r2SCAN+D3(BJ) predicts that hexagonal In2O3 in P63/mmc, #194 has an E_form of -1.79 eV atom⁻¹. Experiment gives In2O3 (Ia-3) a formation enthalpy of -930.9 kJ/mol (298 K).
PBEsol+SOC predicts that trigonal TiPtZn in P-3m1, #164 (remark: doubtful: it includes the strain energy of another functional's geometry) has an E_form of -0.69 eV atom⁻¹.
DFT-HSE06 gives Rb2In4IClBr4 in Cmmm an E_form of -1.10 eV atom⁻¹.
DFT-HSE06 gives tetragonal Cu4Co4Pt2MnNi in I4/mmm, #139 an E_form of -0.17 eV atom⁻¹.
DFT-r2SCAN gives rhombohedral GaSiP in R3m, #160 an E_form of -0.32 eV atom⁻¹.
DFT-HSE06 gives trigonal BeZn2Te3 in P3m1, #156 an E_form of -0.54 eV atom⁻¹.
DFT (LDA) gives triclinic In4AlBi2Sb3 in P1, #1 (remark: doubtful: it includes the strain energy of another functional's geometry) an E_form of -0.04 eV atom⁻¹.
vdW-DF2 gives monoclinic CaV2O6 in C2/m, #12 an E_form of -2.98 eV atom⁻¹. When CaV2O6 (C2/m) is measured, the formation enthalpy is -2329.3 kJ/mol (single crystal, 298 K).
MS1 predicts that orthorhombic K2Al2Po3Te in Fmm2, #42 has an E_form of -0.64 eV atom⁻¹.
optB88-vdW gives trigonal GaAl5P5Sb in P3m1, #156 (remark: doubtful: it includes the strain energy of another functional's geometry) an E_form of -0.57 eV atom⁻¹.
PET-MAD-S 1.6 (machine-learned potential) predicts that InGaAl2P2Sb2 in P2 has an E_form of -0.33 eV atom⁻¹.
r2SCAN+rVV10 gives CuHg2InSe4 in I-4 (remark: doubtful: it includes the strain energy of another functional's geometry) an E_form of -0.38 eV atom⁻¹.
DFT-PBEsol predicts that orthorhombic SrLuAgSe3 in Cmcm, #63 has an E_form of -1.47 eV atom⁻¹.
DFT-PBEsol predicts that tetragonal AgSbSn2 in P4/mmm, #123 has an E_form of 0.07 eV atom⁻¹.
MACE-MPA-0 (machine-learned potential) gives rhombohedral B2Sc3N5 in R3m, #160 an E_form of -0.86 eV atom⁻¹.
r2SCAN+rVV10 gives rhombohedral Ba2AuN in R3m, #160 (remark: doubtful: it includes the strain energy of another functional's geometry) an E_form of -0.73 eV atom⁻¹.
DFT-r2SCAN predicts that HgMg2S2Te in P3m1 has an E_form of -1.02 eV atom⁻¹.
r2SCAN+D3(BJ)-ATM+SOC gives trigonal Rh3Zn2Sb in P-3m1, #164 an E_form of -0.48 eV atom⁻¹.
DFT-r2SCAN gives Ga5As2Sb3 in Imm2 an E_form of -0.30 eV atom⁻¹.
DFT-HSE06 predicts that cubic Ce6Ga2ON in Fm-3m, #225 (remark: doubtful) has an E_form of -1.64 eV atom⁻¹.
DFT-PBEsol predicts that orthorhombic BaSrPb2O6 in Imm2, #44 has an E_form of -1.78 eV atom⁻¹.
MACE-MPA-0 (machine-learned potential) predicts that orthorhombic NiPd5GeSi2 in Amm2, #38 has an E_form of -0.59 eV atom⁻¹.
DFT-r2SCAN predicts that cubic Ba2LuAsO6 in Fm-3m, #225 has an E_form of -2.84 eV atom⁻¹.
DFT-PBEsol predicts that monoclinic Cs2K3NaH4Cl2 in C2, #5 has an E_form of -0.77 eV atom⁻¹.